Relaxed structures from a DFT study of the reaction Si-O + H2 → Si-H + H-O of one molecule with one Si-O bond in amorphous SiO2 of low density

They can include metastable forms, forms that only their symmetry keeps from distorting, and reference structures, such as a clean host or a free molecule. Many lattices were held, and may come from another functional. Learned potentials proposed many of the starting structures, and made any amorphous part.

A cell of the film with the gas or its products, at a minimum along the reaction's path (2 H, 72 O and 36 Si atoms), relaxed in r2SCAN+rVV10:
110
Lattice="12.0063 -0.0987 -0.417 -0.0958 12.1549 0.129 -0.4126 0.1279 12.502" pbc="T T T"
O 10.229 1.184 -0.211
O 7.959 2.506 -0.054
Si 7.611 4.062 -0.013
O 1.925 4.32 0.048
Si 10.843 10.095 0.128
O 11.851 11.372 0.145
O 1.656 6.981 0.323
O 11.731 8.756 0.307
O 7.924 12.036 0.306
O 8.94 4.932 0.373
O 0.798 1.841 0.522
Si 0.628 3.453 0.519
Si 1.311 8.506 0.741
O 7.264 9.516 0.725
Si 7.155 7.906 0.802
O 6.49 4.288 1.136
O 9.719 10.298 1.276
Si 8.152 10.754 1.281
O 8.537 7.324 1.441
Si 9.143 5.845 1.71
O 5.892 7.513 1.743
O 0.22 3.974 1.975
O 10.695 5.958 2.111
O 1.838 8.665 2.26
Si 6.762 4.444 2.722
O 7.724 11.115 2.811
O 8.254 5.115 2.873
Si 0.006 5.212 2.975
O 1.279 6.2 3.054
Si 5.326 7.008 3.18
O 5.63 5.418 3.326
O 3.743 7.198 3.275
O 6.755 2.979 3.397
Si 2.174 7.521 3.364
O 8.587 1.072 4.045
O 11.77 4.426 3.99
Si 8.365 11.594 4.23
O 6.064 7.843 4.375
O 9.727 10.717 4.415
O 8.689 8.231 4.521
Si 7.55 2.221 4.581
O 11.334 8.566 4.716
O 1.828 8.052 4.85
Si 9.893 9.22 5.034
Si 7.385 7.563 5.264
O 8.332 3.357 5.399
O 7.419 5.947 5.418
O 6.471 1.496 5.548
Si 11.424 4.98 5.456
O 9.893 5.439 5.533
O 7.479 11.302 5.581
Si 0.579 7.938 5.873
Si 8.464 4.849 5.97
O 0.315 6.375 6.188
Si 6.543 0.074 6.32
O 5.022 11.473 6.329
O 11.634 3.774 6.482
O 9.79 9.325 6.651
O 7.422 8.189 6.779
O 3.303 9.537 7.149
O 2.588 12.091 7.206
O 0.913 8.61 7.309
Si 3.833 11.047 7.316
O 8.266 4.734 7.576
Si 8.838 8.416 7.58
O 1.381 2.172 7.818
H 5.49 3.101 7.765
O 6.957 0.392 7.871
O 10.828 1.652 7.915
O 9.549 6.982 7.856
Si -0.039 2.901 8.11
Si 2.257 8.815 8.173
Si 1.881 0.701 8.26
H 5.414 3.25 8.491
Si 8.811 5.788 8.671
O 2.883 7.414 8.706
Si 11.163 0.346 8.836
O 4.44 11.1 8.816
O 0.456 12 8.791
O 8.682 9.09 9.01
O 9.841 11.461 8.954
Si 6.982 0.325 9.503
O 2.929 0.876 9.5
O 0.057 3.756 9.469
O 1.993 9.716 9.521
O 9.817 4.999 9.621
O 7.673 6.497 9.55
O 5.113 6.541 9.809
Si 8.913 10.44 9.819
O 7.41 11 10.03
Si 11.267 4.573 10.108
Si 3.647 7.1 10.106
Si 4.059 12.063 10.062
O 5.548 0.678 10.206
O 11.496 0.829 10.34
O 8.044 1.284 10.292
Si 6.486 6.31 10.613
O 0.202 5.96 10.792
O 2.848 6.005 10.975
O 3.72 8.462 10.997
Si 2.712 9.732 11.003
O 6.575 4.768 11.121
O 9.641 10.148 11.219
O 3.541 11.102 11.254
O 11.059 3.792 11.509
Si 1.477 5.892 11.797
O 6.57 7.369 11.836
Si 11.324 0.842 11.94
Si 8.25 1.298 11.921
O 1.633 9.616 12.191

A cell of the film with the gas or its products, at a minimum along the reaction's path (2 H, 72 O and 36 Si atoms), relaxed in r2SCAN+rVV10:
110
Lattice="12.0063 -0.0987 -0.417 -0.0958 12.1549 0.129 -0.4126 0.1279 12.502" pbc="T T T"
Si 11.778 0.76 -0.375
Si 10.907 10.109 0.046
Si 7.549 4.043 0.086
O 1.972 4.391 0.095
O 11.824 8.782 0.135
O 8.07 12.01 0.097
O 10.354 1.269 0.237
O 7.951 2.491 0.214
O 1.809 7.064 0.368
Si 0.662 3.513 0.497
O 8.86 4.952 0.45
O 0.899 1.908 0.571
O 7.246 9.499 0.571
Si 1.406 8.588 0.734
O -0.1 11.485 0.653
Si 7.051 7.908 0.821
Si 8.192 10.718 1.076
O 6.379 4.32 1.169
O 9.732 10.186 1.158
O 8.401 7.334 1.525
Si 9.024 5.865 1.794
O 5.775 7.632 1.792
O 0.114 4.08 1.887
O 10.572 6.007 2.194
O 1.752 8.742 2.308
O 7.725 11.202 2.54
Si 6.626 4.465 2.763
O 8.128 5.11 2.938
Si -0.096 5.25 2.963
O 1.164 6.252 3.054
Si 5.204 7.067 3.212
O 5.504 5.471 3.324
O 3.62 7.251 3.33
O 6.588 2.996 3.43
Si 2.047 7.574 3.404
O 11.678 4.382 3.942
Si 8.203 11.567 4.032
O 8.397 1.046 4.066
O 9.55 10.705 4.339
O 5.94 7.852 4.436
Si 7.309 2.155 4.611
O 8.568 8.178 4.594
O 11.187 8.631 4.797
O 1.653 8.06 4.895
Si 9.721 9.252 5.053
O 7.084 11.059 5.092
Si 7.244 7.551 5.339
O 6.192 1.302 5.417
Si 11.249 4.925 5.392
O 9.689 5.271 5.456
O 7.252 5.933 5.521
O 7.975 3.272 5.567
Si 0.399 7.922 5.915
Si 8.27 4.786 6.032
O 4.628 11.275 5.954
O 0.067 6.36 6.123
Si 6.107 11.912 6.061
O 11.507 3.763 6.452
O 9.568 9.453 6.654
O 7.254 8.216 6.84
O 2.998 9.481 7.063
Si 3.567 10.978 7.121
O 2.39 12.102 7.079
O 0.728 8.447 7.418
Si 8.667 8.525 7.615
O 6.626 11.842 7.578
O 1.381 2.265 7.696
O 8.22 4.77 7.657
O 9.43 7.102 7.86
O 10.887 1.78 8.087
Si -0.005 2.997 8.098
Si 1.913 0.824 8.185
Si 2.109 8.738 8.203
H 7.521 1.726 8.454
O 4.268 11.06 8.576
Si 8.822 5.853 8.695
O 2.878 7.391 8.702
O 10.07 11.448 8.83
Si 6.972 0.444 8.881
Si 11.243 0.451 8.963
O 8.53 9.252 9.029
O 0.584 12.185 8.998
O 3.082 1.038 9.288
O 0.234 3.944 9.381
O 9.946 5.075 9.528
O 1.899 9.646 9.554
O 7.738 6.473 9.702
Si 9.008 10.619 9.727
O 5.633 0.688 9.804
O 5.152 6.502 9.782
Si 4.118 12.1 9.808
O 7.691 11.506 9.885
Si 11.393 4.672 10.057
Si 3.701 7.123 10.08
H 8.811 2.549 10.236
O 11.355 0.871 10.515
O 8.553 1.668 10.537
Si 6.475 6.231 10.664
O 0.276 6.062 10.861
O 3.81 8.529 10.901
Si 2.774 9.785 10.946
O 2.928 6.056 11.013
O 3.587 11.189 11.044
O 9.723 10.276 11.127
O 6.577 4.674 11.156
O 11.158 3.785 11.396
Si 1.567 5.965 11.849
O 6.454 7.251 11.919
Si 8.432 1.411 12.14
O 1.825 9.698 12.252

A cell of the film after the reaction (2 H, 72 O and 36 Si atoms), relaxed in r2SCAN+rVV10:
110
Lattice="12.0063 -0.0987 -0.417 -0.0958 12.1549 0.129 -0.4126 0.1279 12.502" pbc="T T T"
Si 10.877 10.119 0.002
O 8.022 11.982 -0.02
Si 7.437 3.996 0.105
O 1.938 4.387 0.071
O 11.813 8.812 0.116
O 11.845 11.427 0.131
O 10.234 1.286 0.206
O 7.742 2.421 0.308
O 1.743 7.055 0.297
O 0.8 1.925 0.468
Si 0.608 3.539 0.475
O 8.781 4.871 0.45
O 7.216 9.492 0.602
Si 1.389 8.581 0.7
Si 7.014 7.897 0.834
Si 8.165 10.74 1.025
O 9.707 10.21 1.116
O 6.299 4.346 1.206
O 8.374 7.294 1.493
Si 8.978 5.816 1.766
O 5.75 7.623 1.82
O 0.12 4.037 1.913
O 10.533 5.958 2.14
O 1.736 8.711 2.276
O 7.739 11.3 2.479
Si 6.589 4.467 2.791
O 8.1 5.099 2.948
Si -0.136 5.226 2.958
O 1.114 6.241 3.046
Si 5.165 7.057 3.231
O 3.578 7.225 3.332
O 5.478 5.469 3.381
Si 2.008 7.556 3.391
O 6.561 2.997 3.456
O 11.618 4.381 3.944
Si 8.199 11.598 3.991
O 8.395 1.07 4.094
O 9.536 10.709 4.288
O 5.886 7.857 4.451
Si 7.288 2.165 4.636
O 8.524 8.199 4.566
O 11.143 8.602 4.801
O 1.609 8.056 4.877
Si 9.688 9.262 5.02
O 7.065 11.062 5.027
Si 7.209 7.575 5.326
O 6.176 1.292 5.429
Si 11.274 4.875 5.433
O 7.282 5.962 5.511
O 7.92 3.284 5.614
O 9.717 5.186 5.607
Si 0.369 7.904 5.912
O 4.647 11.254 5.992
Si 6.126 11.896 6.047
Si 8.237 4.793 6.086
O 0.066 6.336 6.136
O 11.67 3.686 6.428
O 9.512 9.492 6.614
O 7.182 8.276 6.81
O 2.986 9.47 7.065
Si 3.611 10.939 7.178
O 2.462 12.093 7.234
O 0.708 8.445 7.408
O 6.722 11.832 7.543
Si 8.587 8.598 7.587
O 8.103 4.828 7.703
O 1.611 2.321 7.816
O 11.117 1.518 7.892
O 9.318 7.177 7.882
Si 0.114 2.893 8.077
Si 2.089 8.726 8.198
Si 2.198 0.918 8.35
H 7.328 1.901 8.38
O 4.381 10.938 8.601
Si 8.771 5.896 8.717
O 2.848 7.373 8.703
Si 7.134 0.513 8.786
O 10.632 11.109 8.833
Si 11.489 0.351 8.976
O 8.455 9.419 8.957
O 1.075 0.227 9.304
O 3.523 1.102 9.261
O 0.128 3.758 9.433
O 9.99 5.149 9.416
O 1.893 9.647 9.543
Si 9.269 10.65 9.601
O 8.335 11.949 9.557
O 5.156 6.514 9.745
O 7.75 6.466 9.814
Si 4.346 11.986 9.835
O 5.946 0.353 9.908
Si 11.366 4.657 10.019
H 9.181 1.857 10.128
Si 3.7 7.113 10.065
O 11.082 0.937 10.441
O 8.374 2.066 10.616
O 0.344 6.006 10.726
Si 6.43 6.216 10.695
O 3.802 8.521 10.883
Si 2.775 9.782 10.931
O 2.964 6.042 11.026
O 3.627 11.166 11.038
O 9.678 10.228 11.094
O 6.455 4.661 11.19
O 11.081 3.897 11.423
Si 1.565 5.946 11.798
O 6.368 7.252 11.936
Si 11.234 0.928 12.066
Si 8.299 1.456 12.122
O 1.825 9.698 12.238

A cell of the film with the gas or its products, at a minimum along the reaction's path (2 H, 72 O and 36 Si atoms), relaxed in r2SCAN+rVV10:
110
Lattice="12.0063 -0.0987 -0.417 -0.0958 12.1549 0.129 -0.4126 0.1279 12.502" pbc="T T T"
O 10.168 1.17 -0.235
O 7.883 2.481 -0.12
Si 7.548 4.041 -0.076
H 4.65 1.808 -0.033
Si 10.792 10.083 0.073
O 11.797 11.362 0.097
O 8.884 4.899 0.312
O 1.618 6.98 0.262
O 11.681 8.745 0.251
O 7.863 12.013 0.252
O 0.741 1.832 0.471
Si 0.562 3.442 0.473
Si 7.094 7.884 0.734
Si 1.263 8.502 0.683
O 7.205 9.495 0.664
O 6.432 4.277 1.075
O 9.662 10.276 1.216
Si 8.094 10.729 1.225
O 8.483 7.301 1.355
Si 9.088 5.825 1.64
O 5.84 7.489 1.685
O 0.18 3.96 1.937
O 10.64 5.939 2.044
O 1.793 8.66 2.202
Si 6.709 4.431 2.66
O 8.199 5.108 2.81
O 7.67 11.087 2.758
Si -0.047 5.205 2.924
O 1.22 6.201 3
Si 5.275 6.988 3.124
O 3.691 7.183 3.219
O 6.716 2.962 3.329
O 5.575 5.397 3.271
Si 2.125 7.516 3.307
O 11.717 4.426 3.942
O 8.541 1.049 3.977
Si 8.311 11.573 4.175
O 6.015 7.821 4.32
O 9.672 10.696 4.366
Si 7.515 2.208 4.513
O 8.638 8.21 4.456
O 11.285 8.548 4.64
O 1.785 8.053 4.793
Si 9.844 9.195 4.972
Si 7.339 7.54 5.205
O 8.314 3.344 5.317
Si 11.386 4.977 5.413
O 7.377 5.924 5.354
O 6.437 1.498 5.49
O 9.854 5.432 5.502
O 7.424 11.293 5.527
Si 0.532 7.937 5.811
Si 8.422 4.829 5.911
O 0.276 6.374 6.138
Si 6.496 0.078 6.264
O 4.967 11.491 6.276
O 11.612 3.771 6.436
O 9.755 9.279 6.591
O 7.383 8.161 6.722
O 3.237 9.564 7.082
O 0.854 8.625 7.243
O 2.544 12.123 7.174
Si 3.781 11.067 7.266
O 8.202 4.7 7.514
Si 8.8 8.379 7.526
O 6.912 0.398 7.814
O 1.346 2.195 7.833
O 9.493 6.939 7.816
O 10.784 1.648 7.862
Si -0.09 2.909 8.081
Si 2.2 8.83 8.105
Si 1.842 0.714 8.245
Si 8.725 5.756 8.619
O 2.829 7.424 8.62
Si 11.112 0.344 8.787
O 4.395 11.099 8.763
O 0.418 12.007 8.763
O 9.802 11.444 8.883
O 8.662 9.063 8.954
Si 6.948 0.304 9.444
O -0.04 3.771 9.438
O 2.893 0.866 9.484
O 7.572 6.482 9.465
O 1.945 9.718 9.464
O 9.696 4.964 9.605
O 5.023 6.501 9.753
Si 8.878 10.422 9.752
O 7.37 10.972 9.948
Si 3.561 7.077 10.028
Si 4.026 12.048 10.025
Si 11.157 4.566 10.085
O 5.52 0.656 10.159
O 8.017 1.25 10.241
O 11.416 0.828 10.297
Si 6.403 6.288 10.547
O 0.074 5.967 10.774
O 2.727 5.981 10.862
O 3.641 8.424 10.942
Si 2.661 9.716 10.948
O 6.516 4.751 11.059
O 9.599 10.145 11.158
O 3.519 11.067 11.206
O 10.974 3.774 11.483
Si 1.386 5.887 11.731
O 6.492 7.355 11.765
Si 11.261 0.832 11.898
Si 8.194 1.276 11.873
O 1.578 9.618 12.133
H 3.609 2.281 12.266
O 1.435 4.442 12.481

A cell of the film after the reaction (2 H, 72 O and 36 Si atoms), relaxed in r2SCAN+rVV10:
110
Lattice="12.0063 -0.0987 -0.417 -0.0958 12.1549 0.129 -0.4126 0.1279 12.502" pbc="T T T"
O 10.272 1.244 -0.294
O 7.936 2.464 -0.196
Si 7.574 4.009 -0.051
O 1.994 4.333 0.014
O 11.85 11.385 0.034
Si 10.844 10.107 0.103
O 1.557 6.969 0.236
O 0.85 1.837 0.259
O 8.914 4.859 0.347
O 11.73 8.771 0.256
O 8.007 12.025 0.361
Si 0.701 3.447 0.474
Si 1.302 8.496 0.701
O 7.373 9.476 0.747
Si 7.261 7.866 0.797
O 6.476 4.173 1.13
O 9.795 10.316 1.318
Si 8.214 10.734 1.323
O 8.625 7.249 1.452
Si 9.172 5.74 1.694
O 5.97 7.465 1.7
O 0.358 3.836 1.999
O 10.733 5.764 2.089
O 1.815 8.605 2.227
Si 6.746 4.386 2.708
O 8.249 5.036 2.845
O 7.733 11.068 2.84
Si 0.083 5.096 2.98
O 1.328 6.127 3.009
Si 5.361 6.993 3.133
O 3.774 7.197 3.205
O 5.637 5.399 3.29
Si 2.194 7.47 3.317
O 6.704 2.947 3.437
O 8.549 1.049 4.061
O 6.084 7.844 4.329
Si 8.304 11.579 4.276
O -0.121 4.508 4.473
O 8.709 8.251 4.545
O 9.685 10.748 4.512
Si 7.565 2.233 4.606
O 1.844 8.013 4.798
O 11.364 8.643 4.763
Si 9.9 9.244 5.091
Si 7.388 7.569 5.248
O 8.441 3.393 5.281
O 9.878 5.563 5.336
Si 11.399 5.069 5.448
O 7.402 5.95 5.39
O 7.345 11.312 5.583
O 6.55 1.589 5.687
Si 8.512 4.883 5.866
Si 0.629 7.992 5.866
O 0.302 6.446 6.227
Si 6.486 0.125 6.378
O 4.884 11.698 6.374
O 11.371 3.959 6.608
O 9.775 9.322 6.708
O 7.412 8.166 6.777
O 2.259 12.03 7.036
O 1.075 8.719 7.239
Si 3.701 11.35 7.405
O 0.93 2.049 7.474
O 8.367 4.692 7.474
O 3.489 9.749 7.472
Si 11.675 2.788 7.641
Si 8.824 8.37 7.592
O 9.571 6.945 7.8
O 6.919 0.293 7.939
Si 1.327 0.547 7.938
O 10.453 1.725 7.921
Si 2.317 8.924 8.243
O -0.144 11.877 8.314
Si 8.87 5.725 8.605
Si 10.79 0.312 8.679
O 2.91 7.501 8.754
O 4.121 11.975 8.812
O 9.505 11.417 8.921
O 8.656 8.944 9.068
O 2.003 0.664 9.437
O 0.03 3.539 9.495
O 9.914 4.97 9.54
O 7.711 6.367 9.503
Si 6.959 0.183 9.568
O 1.898 9.78 9.576
O 5.18 6.675 9.811
Si 8.76 10.319 9.861
H 1.371 0.923 10.129
Si 11.346 4.526 10.06
Si 3.72 7.236 10.139
O 7.239 10.8 10.073
Si 4.068 0.381 10.215
O 11.426 0.683 10.152
O 8.151 1.074 10.264
O 5.682 0.612 10.434
O 0.377 5.86 10.606
Si 6.536 6.311 10.593
H 3.61 1.669 10.735
O 3.787 8.643 10.96
Si 2.706 9.865 11.01
O 6.507 4.779 11.126
O 2.97 6.137 11.055
O 9.57 10.144 11.234
O 3.432 11.277 11.242
O 11.105 3.912 11.539
Si 1.542 5.898 11.741
Si 11.316 0.831 11.778
O 6.715 7.37 11.809
Si 8.278 1.25 11.882
O 1.676 9.634 12.227

A cell of the film with the gas or its products, at a minimum along the reaction's path (2 H, 72 O and 36 Si atoms), relaxed in r2SCAN+rVV10:
110
Lattice="12.6219 -0.3229 -0.1743 -0.3247 11.9577 0.0603 -0.176 0.0617 12.094" pbc="T T T"
O 9.423 7.739 -0.022
H 11.918 0.707 0.105
Si 10.384 6.417 0.148
O 2.886 3.034 0.404
Si 8.975 9.163 0.639
O 9.61 5.12 0.729
O 4.232 0.281 0.772
O 8.809 0.595 1.024
O 4.828 4.702 1.016
Si 8.197 4.492 1.145
O 11.627 6.847 1.071
O -0.002 10.053 1.25
Si 1.363 10.905 1.184
Si 5.964 9.121 1.329
O 7.572 9.022 1.441
Si 3.551 3.875 1.606
O 10.042 9.611 1.75
O 2.686 10.178 1.841
O 8.385 3.046 1.857
O 1.433 0.276 2.052
O 7.582 5.613 2.14
O 5.266 7.858 2.059
O 5.376 10.454 2.063
Si 3.945 11.208 2.107
O 2.485 4.928 2.166
Si 8.918 1.576 2.312
Si 11.528 9.692 2.302
Si 12.285 6.995 2.528
O 1.275 7.182 2.632
O 10.444 1.706 2.848
O 4.005 2.863 2.783
O 11.892 8.407 3.187
Si 2.23 6.048 3.29
O 11.682 10.972 3.262
O 4.038 -0.033 3.468
Si 0.738 0.211 3.526
O 11.659 5.894 3.507
O 8.082 0.954 3.557
O 6.106 4.113 3.578
Si 7.08 5.374 3.642
Si 5.007 7.508 3.627
O 3.631 6.674 3.788
O 0.27 1.658 4.015
Si 5.024 3.046 4.022
Si 11.431 1.97 4.104
O 6.265 6.65 4.191
O 11.738 3.522 4.293
O 5.75 1.661 4.39
O 8.361 4.982 4.548
O 1.391 5.351 4.5
O 4.952 8.861 4.484
Si 12.401 4.946 4.566
Si 7.014 0.722 4.745
O 1.421 11.482 4.653
O 6.246 11.13 4.927
Si 2.967 11.839 4.981
O 4.248 3.558 5.347
O 10.783 1.438 5.511
Si 5.21 10.04 5.544
O 3.257 1.226 5.814
O 3.766 10.725 5.837
Si 8.396 4.574 6.106
O 12.091 5.413 6.072
O 7.507 1.196 6.231
Si 3.891 2.521 6.546
O 9.635 3.617 6.464
O 7.055 3.753 6.498
Si 10.61 2.363 6.833
O 8.426 5.97 6.907
O 5.791 9.433 6.909
Si 6.837 2.316 7.225
O 12.035 3.029 7.245
O 5.236 2.106 7.376
O 2.836 3.233 7.523
Si 12.263 4.627 7.47
O 10.022 1.578 8.121
O 1.138 5.188 8.172
Si 7.753 6.423 8.298
O 7.484 8.02 8.344
Si 6.087 8.854 8.372
Si 2.505 4.441 8.547
O 11.143 5.182 8.471
O 6.321 5.681 8.484
O 3.699 5.523 8.578
O 7.574 2.285 8.669
O 4.912 7.843 8.879
Si 4.982 6.254 9.201
Si 9.055 2.097 9.332
O 6.188 10.081 9.413
O 8.749 5.945 9.459
Si 10.095 5.078 9.681
O 9.645 3.516 9.902
O 2.315 3.815 10.022
O 8.988 0.996 10.516
O 3.153 1.385 10.548
O 4.034 11.06 10.593
O 5.146 5.995 10.8
Si 5.547 10.54 10.816
O 4.798 3.405 10.889
O 10.828 5.869 10.883
Si 3.241 2.923 10.98
Si 3.378 0.045 11.398
O 6.467 11.732 11.438
H 11.619 0.298 11.634
Si 8.382 0.004 11.651
Si 5.439 4.671 11.692
O 8.71 10.458 11.662
O 5.456 9.274 11.839
O 1.595 11.335 11.755
O 7.015 4.427 11.965

A cell of the film after the reaction (2 H, 72 O and 36 Si atoms), relaxed in r2SCAN+rVV10:
110
Lattice="12.6219 -0.3229 -0.1743 -0.3247 11.9577 0.0603 -0.176 0.0617 12.094" pbc="T T T"
O 7.271 4.333 -0.076
O 2.896 3.157 0.437
Si 10.521 5.913 0.481
Si 8.962 8.667 0.591
O 9.51 7.152 0.721
O 4.347 0.362 0.805
O 9.755 4.566 0.957
O 0.189 9.953 1.041
O 9.025 0.714 1.138
O 4.888 4.776 1.056
O 10.143 9.676 1.065
Si 1.522 10.862 1.075
O 11.925 6.203 1.199
Si 8.19 4.328 1.269
Si 6.068 9.24 1.387
O 7.673 9.017 1.519
Si 3.571 4.001 1.631
O 1.439 0.258 1.861
Si 11.522 9.658 1.877
O 2.82 10.225 1.858
O 8.054 2.935 2.083
O 7.663 5.585 2.146
O 5.293 7.994 2.071
Si 4.043 11.293 2.141
O 2.523 5.085 2.18
O 5.502 10.576 2.152
Si 8.871 1.585 2.488
Si 12.348 6.921 2.578
O 4.01 2.97 2.793
O 1.345 7.339 2.833
O 11.623 8.332 2.767
O 11.635 10.909 2.895
O 10.299 1.981 3.131
Si 0.646 0.194 3.288
Si 2.33 6.157 3.368
O 4.031 0.079 3.472
O 8.081 0.756 3.634
Si 5.088 7.621 3.639
O 6.006 4.357 3.676
Si 7.125 5.489 3.654
O 0.141 1.608 3.824
O 11.769 6.025 3.771
O 3.767 6.714 3.824
Si 5.021 3.173 4.033
Si 11.479 2.066 4.224
O 6.426 6.854 4.151
O 5.824 1.818 4.337
O 11.996 3.561 4.433
O 4.939 8.942 4.523
O 1.311 11.53 4.477
O 8.38 5.043 4.566
O 1.551 5.431 4.596
Si 3.152 -0.057 4.846
Si 6.96 0.764 4.791
Si -0.049 5.341 4.892
O 6.045 11.244 5.064
O 4.183 3.604 5.345
Si 5.013 10.125 5.599
O 10.999 1.539 5.703
O 3.144 1.271 5.775
O 3.518 10.728 5.771
Si 8.434 4.624 6.116
O 7.491 1.278 6.245
O 12.259 5.498 6.207
O 9.699 3.687 6.415
Si 3.81 2.552 6.513
O 7.071 3.839 6.514
O 8.548 6.006 6.934
Si 10.672 2.505 6.969
O 5.475 9.572 7.019
Si 6.775 2.393 7.202
O 5.179 2.142 7.303
O 12.028 3.217 7.521
O 2.798 3.283 7.526
Si -0.236 5.124 7.817
O 7.449 8.197 8.039
O 9.951 1.779 8.231
Si 7.87 6.656 8.232
O 1.284 5.331 8.293
Si 6.048 8.956 8.369
Si 2.629 4.504 8.577
O 3.921 5.48 8.563
O 11.322 5.537 8.589
O 6.552 5.795 8.613
O 7.432 2.359 8.674
O 5.005 7.866 8.984
Si 8.92 2.453 9.313
Si 5.138 6.275 9.259
O 8.995 6.602 9.403
O 6.326 10.131 9.422
O 9.362 4 9.518
Si 10.108 5.429 9.626
O 2.434 3.896 10.051
H 8.729 8.373 10.468
O 3.165 1.452 10.611
O 4.38 11.339 10.59
O 8.901 1.731 10.745
O 5.249 5.991 10.85
Si 5.829 10.66 10.854
Si 3.295 2.984 11.04
O 4.872 3.399 10.979
O 10.75 5.736 11.049
O 8.38 8.979 11.139
H 9.415 11.413 11.344
Si 3.576 0.117 11.398
O 6.887 11.724 11.464
Si 8.694 0.397 11.658
O 1.867 11.238 11.671
Si 5.52 4.674 11.754
O 5.556 9.45 11.908

A cell of the film after the gas was taken out (72 O and 36 Si atoms), relaxed in r2SCAN+rVV10:
108
Lattice="12.6219 -0.3229 -0.1743 -0.3247 11.9577 0.0603 -0.176 0.0617 12.094" pbc="T T T"
O 9.422 7.735 -0.018
Si 10.385 6.415 0.15
O 2.889 3.032 0.405
Si 8.972 9.159 0.644
O 9.612 5.117 0.73
O 4.232 0.281 0.771
O 8.816 0.591 1.025
O 4.83 4.702 1.017
Si 8.198 4.491 1.144
O 11.629 6.846 1.07
O -0.013 10.067 1.241
Si 1.358 10.912 1.179
Si 5.961 9.119 1.328
O 7.569 9.018 1.443
Si 3.553 3.874 1.607
O 10.038 9.605 1.758
O 2.677 10.184 1.84
O 8.382 3.043 1.853
O 1.423 0.285 2.044
O 7.585 5.611 2.141
O 5.262 7.855 2.057
O 5.37 10.451 2.062
Si 3.941 11.208 2.105
O 2.487 4.926 2.166
Si 8.918 1.575 2.312
Si 11.526 9.694 2.302
Si 12.289 6.996 2.526
O 1.279 7.18 2.631
O 4.006 2.862 2.785
O 10.442 1.709 2.851
O 11.902 8.41 3.182
Si 2.232 6.046 3.29
O 11.68 10.975 3.261
O 4.038 -0.031 3.465
Si 0.735 0.217 3.522
O 11.66 5.898 3.507
O 8.08 0.951 3.555
O 6.107 4.112 3.58
Si 7.081 5.373 3.643
Si 5.007 7.506 3.626
O 3.632 6.671 3.79
O 0.269 1.662 4.016
Si 5.025 3.045 4.024
Si 11.431 1.973 4.105
O 6.266 6.65 4.19
O 11.736 3.525 4.295
O 5.75 1.66 4.392
O 1.391 5.351 4.5
O 4.952 8.86 4.482
Si 12.401 4.948 4.567
O 8.36 4.98 4.552
O 1.42 11.485 4.646
Si 7.014 0.721 4.745
O 6.245 11.129 4.926
Si 2.966 11.841 4.978
O 4.25 3.558 5.349
O 10.784 1.439 5.511
Si 5.208 10.04 5.543
O 3.256 1.226 5.813
O 3.763 10.725 5.833
Si 8.395 4.572 6.109
O 12.091 5.416 6.073
O 7.508 1.194 6.23
Si 3.892 2.52 6.547
O 9.636 3.617 6.466
O 7.056 3.75 6.505
Si 10.611 2.363 6.833
O 8.425 5.969 6.909
O 5.789 9.433 6.908
Si 6.838 2.311 7.228
O 12.036 3.03 7.245
O 5.237 2.102 7.376
O 2.838 3.233 7.525
Si 12.262 4.628 7.47
O 10.023 1.577 8.12
O 1.138 5.188 8.172
Si 7.751 6.423 8.299
O 7.483 8.02 8.344
Si 6.085 8.855 8.372
Si 2.505 4.441 8.549
O 11.142 5.183 8.471
O 6.319 5.681 8.486
O 3.698 5.524 8.579
O 7.575 2.274 8.673
O 4.911 7.844 8.879
Si 4.981 6.255 9.202
Si 9.059 2.093 9.333
O 6.188 10.082 9.411
O 8.748 5.945 9.461
Si 10.094 5.077 9.681
O 9.644 3.515 9.9
O 2.315 3.815 10.023
O 9.002 0.994 10.521
O 3.16 1.386 10.545
O 4.035 11.06 10.593
O 5.145 5.998 10.802
Si 5.549 10.541 10.815
O 4.8 3.408 10.889
O 10.828 5.867 10.883
Si 3.243 2.924 10.98
Si 3.38 0.047 11.395
O 6.471 11.734 11.435
Si 8.386 0.002 11.652
Si 5.44 4.673 11.693
O 8.71 10.454 11.667
O 5.458 9.275 11.838
O 1.593 11.342 11.751
O 7.016 4.431 11.965
